cubic RbAlO2 in Fd-3m, conduction electrons; HSE06 with spin–orbit coupling; thermopower at 600 K for a doping level of 1e+18 cm⁻³: -462 μV K⁻¹; thermopower at 600 K for a doping level of 1e+19 cm⁻³: -268 μV K⁻¹; thermopower at 600 K for a doping level of 1e+20 cm⁻³: -102 μV K⁻¹
orthorhombic Cs(NH3)NH2 in Pnma, holes in the valence band; r2SCAN with spin–orbit coupling (remark: The holes are so heavy that they may hop rather than move in bands, which the calculation assumes); thermopower at 600 K for a doping level of 1e+18 cm⁻³: 807 μV K⁻¹; thermopower at 600 K for a doping level of 1e+19 cm⁻³: 608 μV K⁻¹; thermopower at 600 K for a doping level of 1e+20 cm⁻³: 409 μV K⁻¹; thermopower at 600 K for a doping level of 1e+21 cm⁻³: 205 μV K⁻¹